{"formula": "orthorhombic MgHgS₂", "sg": "Pmc2₁", "case": "(010) surface, 21.0 Å thick layer", "xc": "DFT-PBEsol", "theoretical Eg^dir [eV]": 1.346}
{"formula": "monoclinic SrAgVO₄", "sg": "P2₁/m", "case": "neutral vacant Sr site (Va_Sr), 28 atoms per supercell", "xc": "DSH", "theoretical maximum bandgap in the neighbourhood of the Fermi energy [eV]": 2.595, "theoretical energy separation between the highest filled and lowest empty states [eV]": 2.270, "total magnetic moment per cell [Bohr magnetons]": 0.000, "maximum site-projected spin moment [Bohr magnetons]": 0.583}
{"formula": "H3CdSI3", "sg": "P1", "case": "sheet, 1 layer", "xc": "HISS", "theoretical bandgap energy [eV]": 4.29}
{"formula": "pyrite-type GeN₂", "sg": "Pa-3", "case": "Cl-for-Ge substitution (Cl_Ge), 1-in-8 replacement", "xc": "PBEsol+SOC", "remark": "doubtful: the moment doesn't fit the electron count, so bands are partly filled on this k-mesh", "total magnetic moment per cell [Bohr magnetons]": 0.784, "maximum site-projected spin moment [Bohr magnetons]": 0.244, "highest atom-resolved orbital moment mL in absolute value [Bohr magnetons]": 0.016}
{"formula": "Zr2Ir6B", "sg": "Fm-3m", "case": "(111) surface, 13.9 Å film", "xc": "DFT-PBEsol", "average DOS within approximately ±0.2 eV of the Fermi level [states/eV per atom]": 0.461}
{"formula": "tetragonal ScPdNi₂", "sg": "P4/mmm", "case": "neutral vacant Pd site (Vac_Pd), 32 atoms per supercell", "xc": "BLYP", "remark": "doubtful", "total magnetic moment per cell [Bohr magnetons]": 1.753}
{"formula": "tetragonal NbSe₄", "sg": "P4/mcc", "case": "(100) surface, 5.9 Å thick layer", "xc": "DFT-r2SCAN", "remark": "doubtful", "average DOS within approximately ±0.2 eV of the Fermi level [states/eV per atom]": 0.304}
{"formula": "Ru3CoAl4", "sg": "I4/mmm", "xc": "DFT-HSE06", "theoretical bandgap energy [eV]": 0.00}
{"formula": "orthorhombic Pt₃Ni₅", "sg": "Cmmm", "case": "neutral vacant Pt site (Vac_Pt) (next to 10 Ni and 2 Pt), Pt-rich environment, 32 atoms per supercell", "xc": "DFT-PBEsol", "E_f [eV]": 1.95}
{"formula": "tetragonal Ti₄CoGe₃", "sg": "I4/mcm", "case": "(101) surface, 4.4 Å thick layer", "xc": "r2SCAN+rVV10", "theoretical bandgap energy [eV]": 0.00}
{"formula": "orthorhombic CuTa₂O₆", "sg": "Imm2", "case": "(100) surface, 11.3 Å thick layer", "xc": "r2SCAN+D3(BJ)-ATM", "maximum site-projected spin moment [Bohr magnetons]": 0.644}
{"formula": "Al3BN2P2", "sg": "P-4m2", "case": "neutral N vacancy, 64-atom cell, from the pure elements", "xc": "DFT-PBEsol", "E_f [eV]": 4.94}
{"formula": "hexagonal TiCrAs", "sg": "P-62m", "case": "(10-10) surface, 22.7 Å thick layer", "xc": "DFT-r2SCAN", "remark": "doubtful", "magnetic moment per atom [μB per atom]": 0.64}
{"formula": "orthorhombic Mg₆Ir", "sg": "Cmcm", "case": "Mn-for-Mg substitution (Mn_Mg) (next to 1 Ir and 8 Mg), 1-in-36 replacement", "xc": "DFT-r2SCAN", "lattice parameter a [Å]": 8.361, "unit-cell parameter b [Å]": 7.350, "unit-cell parameter c [Å]": 9.143, "average nearest-neighbor distance at the 9-coordinate dopant site [Å]": 2.948, "ΔV_atom/V_atom [%]": -0.663}
{"formula": "Cd3SnTe4", "sg": "I-42m", "case": "neutral Sn vacancy, 32-atom cell, from the pure elements", "xc": "DFT-r2SCAN", "remark": "doubtful", "E_f [eV]": 0.05}
{"formula": "monoclinic BaIrO₃", "sg": "C2/m", "case": "Co-for-Ir substitution (Co_Ir) (site 2 of 4), 1-in-6 replacement", "xc": "DFT-r2SCAN", "average DOS within approximately ±0.4 eV of the Fermi level [states/eV per atom]": 0.356, "DOS spin polarization near EF [%]": -48.06, "total magnetic moment per cell [Bohr magnetons]": 4, "maximum site-projected spin moment [Bohr magnetons]": 0.654}